crystal; space group; functional; cell volume per atom [Å3/atom]
SnCr₆Mg; I4/mmm, No. 139; DFT-r2SCAN; 15.6
Bi₃GaAg₃Sc; P3m1, No. 156; r²SCAN+rVV10; 24.1